Compound & Symmetry & Method & Result \\
\hline
monoclinic Na(NH3)I & P21/m & r²SCAN+rVV10 & per-atom electron population of the occupied N(2p) states 4.4; occupied N 2p band center relative to the valence band maximum -4.53 eV; per-atom electron population of the occupied H(1s) states 0.5; occupied H 1s band center relative to the valence band maximum -6.23 eV; per-atom electron population of the occupied I(5p) states 5.7; occupied I 5p band center relative to the valence band maximum -0.81 eV \\
trigonal LaMgPt2Ga2 & P-3m1 & r2SCAN & per-atom electron population of the occupied Ga(4s) states 1.3; mean energy of the filled gallium 4s states measured from the Fermi level -6.83 eV; per-atom electron population of the occupied Ga(4p) states 2.4; mean energy of the filled gallium 4p states measured from the Fermi level -3.16 eV \\